First-principles data

DFT (LDA) run on ZrPt2S2Se4 [P3m1] (remark: doubtful: it includes the strain energy of another functional's geometry) finished: heat of formation = -0.79 eV/atom